Simulation summary

PBEsol on HSE06 geometries gives a Si dangling bond (backed by two Si and one O) with Sb in place of the Si (charge 0; 0.1 Å into the Si from the interface; nearest its centre are Sb at 0.0 Å, O at 2.0 Å and Si at 2.6 Å) in a stack of HfO2 on Si(001) (remark: atoms' shifts narrowly missed their lab check; one small model of the interface) a defect-induced initial-state O 1s CLS of a single atom at 2.0 Å from the centre of the defect of -0.32 eV, a defect-induced initial-state Si 2p binding-energy shift for one atom 2.6 Å from the defect center (lower-valued of 2 site types at that distance) of 0.14 eV, a defect-induced ΔEB(Si 2p) (initial state, one atom 2.6 Å from the defect center, higher of 2 distinct values there) of 0.21 eV, a defect-induced initial-state O 1s CLS of a single atom at 3.2 Å from the centre of the defect of 0.03 eV, a defect-induced initial-state Si 2p CLS of a single atom at 3.5 Å from the centre of the defect of -0.18 eV and an initial-state ΔBE(O 1s) due to the defect (avg. of 2 atoms, 3.5 Å from defect center) of 0.03 eV.
r2SCAN+rVV10 gives the band of the O-H stretch of OH bonded to Hf and Si (one mode per cell) at the reacting site after the step O-HfCl3* + O → O-HfOCl2* + Cl (earlier: HfCl4 binds at O-H and loses Cl as HCl) on alpha-cristobalite SiO2 (101) surface carrying 4.9 × 10¹⁴ single silanols/cm² (cell covering 1.6 square nanometres) (remark: such values missed their lab check in r2SCAN+rVV10; the product may have lower forms) a harm. freq. of 3701 cm-1, a Morse-corrected vibrational frequency of 3512 cm-1 and a harmonic band position after H → D exchange of 2694 cm-1.
HSE06 ΔSCF predicts that a Si atom (bonded to 3 O at 1.59 to 1.61 Å and 1 F at 1.63 Å; bonded to the added F; 1.3 Å into the amorphous SiO2 from the interface) at an O vacancy with added 2 F (charge 0; 0.5 Å into the amorphous HfO2 from the interface) in a stack of a-HfO2-coated a-SiO2 (remark: atoms' shifts narrowly missed their lab check; one small model of the interface; includes a wider rearrangement of the stack; the frozen core made Si's shifts 12% too large in test molecules) has a ΔBE (Si 2p, same atom, with defect minus without) of 1.24 eV.
RPBE on r2SCAN+rVV10 geometries predicts that Re/1T-PtS2 monolayer with one upper-face S monovacancy (one Re atom, no substrate) (remark: not checked against measurements; the saddle is unconfirmed; a trap on the path costs more to leave; from below, a trap on the path costs more to leave) has a penetration barrier from above, relative to the landing site of 3.16 eV and an Eb(bottom→top) through the sheet, referenced to the landing site of 0.68 eV.